Simulation summary

| compound | symmetry | functional | enthalpy of mixing ΔH_mix from the Fm-3m end members InTe and AlTe [meV per atom] |
|---|---|---|---|
| AlInTe2 | P4/mmm | RPA@r²SCAN | 40.54 |